DFT results

Formula	Symmetry	System	Theory	Remark	Result
zinc-blende SiGe	F-43m	C on Si's site, an ordered alloy, charge 0, atom: C with 4 Ge at 2.10 Å, part of the defect	PBEsol ΔSCF on r²SCAN geometries	such values missed their lab check; metastable, as the same atoms form a lower defect; one k-point can split like atoms by about 0.3 eV; less sure, as charge may have moved towards the hole	C 1s core-level shift with respect to the carbon interstitial in the 0 charge state 2.22 eV
the aqueous reaction HF + H9FN6Si4 (SMILES F[Si]12N[SiH]3N[SiH](N[SiH](N3)N1)N2) → H10F2N6Si4 (SMILES N[SiH]1N[SiH]2N[SiH](N1)N[Si](F)(F)N2)	-	undissociated molecules at 1 mol/L in pure water, no explicit solvent	r²SCAN-D4/SMD//B3LYP-D4	checked against only a few measurements; the continuum hydrates HF too weakly	ΔG at 25 °C -142.4 kJ mol⁻¹
gaseous V(O)Me2	-	name: dimethyloxovanadium	CCSD(T)//ωB97X-D3(BJ)	not checked against measurements	vertical IP 8.21 eV; AIE 7.84 eV; vertical electron affinity 0.78 eV; electron affinity (adiabatic) 1.49 eV; anion vertical electron detachment energy (VEDE) 1.85 eV
interstitial H in amorphous Ga-Zn oxide (Ga:Zn = 1:1)	-	charge -1, as a hydroxyl whose O is bonded to Zn at 1.97 Å, Zn at 1.98 Å, Zn at 2.26 Å, with the next O 1.93 Å from H	r²SCAN	a learned potential made the glass; this method's wavenumbers just missed their lab check	ν_O-H (harmonic) 3552 cm-1; r(O–H) 0.973 Å; QTAIM charge of H 0.60 e
tetragonal (P42/nmc) Hf0.5Zr0.5O2 with La on 6.25% of the cation sites, Sc on 6.25% of the cation sites and compensating vacancies on 3.12% of the O sites	-	stress-free, one quasi-random Hf14Zr14La2Sc2O62 cell	r²SCAN	not checked against measurements	shortest edge length of the pseudo-cubic unit cell 5.127 Å; second-longest pseudocubic lattice parameter 5.134 Å; long-axis lattice parameter of the pseudocubic cell 5.176 Å
gaseous InCl2(NHtBu)	-	name: (tert-butylamido)dichloroindium	ωB97M-V without VV10//ωB97X-D3(BJ)	not checked against measurements	mean electronic polarisability at zero frequency 18.2 Å³
AlMe3 adsorbed on 4H-SiC(000-1), with one H on each top C atom	-	coverage 1.02 per nm², intact	HSE06-D3//r²SCAN+rVV10	not checked against measurements; counts from the monomer, though the vapour can be largely dimers	ΔE_ads (negative means binding) -0.59 eV
amorphous Al2O3 with 7.2 OH per nm²	-	C atom (bonded to 2 H, N and C) of intact adsorbed HNEtMe, coverage 0.90 per nm²	PBEsol ΔSCF on r²SCAN+rVV10 geometries	not checked against measurements; one small patch, and a learned potential made the glass; the surface is metastable, as it has a lower form	core-level C 1s binding-energy shift (relative to C bonded to 2 H, N and C in gaseous HNEtMe) -0.17 eV
amorphous SiO₂ with 4.1 OH/nm²	-	reaction O-H* + Mo(C6H6)2 → O-Mo(C6H6)(C6H6·H)*, lateral cell area: 1.45 nm²	optB88-vdW//r²SCAN+rVV10	not checked against measurements; a structure isn't fully relaxed; one patch of a glass that a learned potential made; the slab has a lower form	reaction energy to the adsorbed products relative to the separated reactants (annealed surface) -1.34 eV
tetragonal WSi₂ (tungsten silicide)	I4/mmm	vacancy-assisted nickel migration, replacing silicon, with a silicon-site vacancy as its partner	RPBE on r²SCAN geometries	not checked against measurements; a lower, disordered structure isn't counted; activation energies built on it missed their lab check	in-plane migration barrier, (001) plane 0.47 eV; upper bound on the barrier to 3D long-range migration, Em 2.16 eV; E_saddle,max (solute hops) − E_min (solute–vacancy pair) 0.47 eV
CoSi	P213	Al on Co's site	LAK + defect scattering theory	not checked against measurements; only the initial slope, as a whole at.% may add far less; may not be converged with the cell's size	Δρ0/c in the dilute limit 2050 μΩ cm per at.%
clean Cu(111) surface	-	reaction HfI4 → HfI3* + I* at a full inhibitor layer of ethanol (bound by EtOH → C2H5O* + ½ H2; 4.7 per nm²), surface cell area 1.48 nm², p = 10 Pa	transition-state theory on optB88-vdW//r²SCAN+rVV10	not checked against measurements; from a constrained structure, not a true saddle; includes a rearrangement of the surface; the inhibitors move aside, over an unknown barrier; with estimated vibrations	log10 of the reactive sticking coefficient at 250 °C 0.0